| compound | space group | method | result |
|---|---|---|---|
| YScPdZn | F-43m, No. 216 | DFT (r2SCAN) | interband part of Im ε(ω) at a photon energy of 3 eV 4.2; interband part of Im ε(ω) at a photon energy of 5 eV 8.8 |
| Sr2AgIn4Al3 | P-4m2, No. 115 | DFT (r2SCAN) | interband part of Im ε(ω) at a photon energy of 3 eV 16; interband part of Im ε(ω) at a photon energy of 5 eV 4.1 |
| YPt2Ge | Pnma, No. 62 | DFT (r2SCAN) | interband part of Im ε(ω) at a photon energy of 3 eV 13; interband part of Im ε(ω) at a photon energy of 5 eV 8.6 |
| Hf2PdPt3 | Pmc2_1, No. 26 | DFT (r2SCAN) | interband part of Im ε(ω) at a photon energy of 3 eV 16; interband part of Im ε(ω) at a photon energy of 5 eV 13 |
| Ba2InGa2Sb4 | C2/m, No. 12 | r2SCAN+rVV10 | interband part of Im ε(ω) at a photon energy of 3 eV 15; interband part of Im ε(ω) at a photon energy of 5 eV 7.6 |
| ordered Hf0.25Ti0.75P | P3m1, No. 156 | DFT (r2SCAN) | interband part of Im ε(ω) at a photon energy of 3 eV 13; interband part of Im ε(ω) at a photon energy of 5 eV 9.9 |
| Mg5Pd2Sn2 | Cmce, No. 64 | DFT (r2SCAN) | interband part of Im ε(ω) at a photon energy of 3 eV 9.6; interband part of Im ε(ω) at a photon energy of 5 eV 3.5 |
| Ca3Pt8Ag | R3m, No. 160 | DFT (r2SCAN) | interband part of Im ε(ω) at a photon energy of 3 eV 11; interband part of Im ε(ω) at a photon energy of 5 eV 6.1 |
| Sr2Pt6BSb | R-3m, No. 166 | DFT (r2SCAN) | interband part of Im ε(ω) at a photon energy of 3 eV 8.0; interband part of Im ε(ω) at a photon energy of 5 eV 5.1 |
| YRhGa3Ge | I4mm, No. 107 | DFT (r2SCAN) | interband part of Im ε(ω) at a photon energy of 3 eV 14; interband part of Im ε(ω) at a photon energy of 5 eV 8.6 |
| WRu3 | P6_3/mmc, No. 194 | DFT (r2SCAN) | interband part of Im ε(ω) at a photon energy of 0.5 eV 135; interband part of Im ε(ω) at a photon energy of 0.75 eV 51; interband part of Im ε(ω) at a photon energy of 1 eV 43; interband part of Im ε(ω) at a photon energy of 1.25 eV 41; interband part of Im ε(ω) at a photon energy of 1.5 eV 43; interband part of Im ε(ω) at a photon energy of 2 eV 38 |
| SrHgSn | P6_3mc, No. 186 | DFT (r2SCAN) | interband part of Im ε(ω) at a photon energy of 3 eV 12; interband part of Im ε(ω) at a photon energy of 5 eV 4.7 |
| LaAgAl | C2/m | DFT (r2SCAN) | interband part of Im ε(ω) at a photon energy of 0.5 eV 58; interband part of Im ε(ω) at a photon energy of 0.75 eV 32; interband part of Im ε(ω) at a photon energy of 1 eV 29; interband part of Im ε(ω) at a photon energy of 1.25 eV 26; interband part of Im ε(ω) at a photon energy of 1.5 eV 21; interband part of Im ε(ω) at a photon energy of 2 eV 19 |
| Sc8CN3 | R-3m, No. 166 | DFT (r2SCAN) | interband part of Im ε(ω) at a photon energy of 3 eV 6.1; interband part of Im ε(ω) at a photon energy of 5 eV 7.6 |
| U3ScSb5 | P63/mcm | r2SCAN+rVV10 | interband part of Im ε(ω) at a photon energy of 3 eV 15; interband part of Im ε(ω) at a photon energy of 5 eV 12 |
| SrTiPt | P4/nmm, No. 129 | DFT (r2SCAN) | interband part of Im ε(ω) at a photon energy of 3 eV 6.3; interband part of Im ε(ω) at a photon energy of 5 eV 6.5 |
| NiNb3S6 | P6_322, No. 182 | DFT (r2SCAN) | interband part of Im ε(ω) at a photon energy of 0.5 eV 10; interband part of Im ε(ω) at a photon energy of 0.75 eV 13; interband part of Im ε(ω) at a photon energy of 1 eV 12; interband part of Im ε(ω) at a photon energy of 1.25 eV 9.5; interband part of Im ε(ω) at a photon energy of 1.5 eV 6.0; interband part of Im ε(ω) at a photon energy of 2 eV 3.6 |
| La3Rh2AgIn3 | P-62m | DFT (r2SCAN) | interband part of Im ε(ω) at a photon energy of 3 eV 14; interband part of Im ε(ω) at a photon energy of 5 eV 6.2 |
| Ba5AuIn4 | P4/mmm, No. 123 | DFT (r2SCAN) | interband part of Im ε(ω) at a photon energy of 0.5 eV 52; interband part of Im ε(ω) at a photon energy of 0.75 eV 37; interband part of Im ε(ω) at a photon energy of 1 eV 24; interband part of Im ε(ω) at a photon energy of 1.25 eV 17; interband part of Im ε(ω) at a photon energy of 1.5 eV 17; interband part of Im ε(ω) at a photon energy of 2 eV 13 |
| Ni4PtGa3 | Pmma | DFT (r2SCAN) | interband part of Im ε(ω) at a photon energy of 3 eV 9.1; interband part of Im ε(ω) at a photon energy of 5 eV 9.3 |
| Bi2Ta3S6 | P6_3/mcm, No. 193 | DFT (r2SCAN) | interband part of Im ε(ω) at a photon energy of 0.5 eV 8.2; interband part of Im ε(ω) at a photon energy of 0.75 eV 5.6; interband part of Im ε(ω) at a photon energy of 1 eV 5.4; interband part of Im ε(ω) at a photon energy of 1.25 eV 10; interband part of Im ε(ω) at a photon energy of 1.5 eV 11; interband part of Im ε(ω) at a photon energy of 2 eV 9.8 |
| Ca5Al9 | R-3m | DFT (r2SCAN) | interband part of Im ε(ω) at a photon energy of 3 eV 14; interband part of Im ε(ω) at a photon energy of 5 eV 4.9 |
| Cr2Ni9Sn | P4/mmm, No. 123 | DFT (r2SCAN) | interband part of Im ε(ω) at a photon energy of 3 eV 15; interband part of Im ε(ω) at a photon energy of 5 eV 5.7 |
| YPd2Ge2 | P4/nmm, No. 129 | DFT (r2SCAN) | interband part of Im ε(ω) at a photon energy of 3 eV 8.3; interband part of Im ε(ω) at a photon energy of 5 eV 7.2 |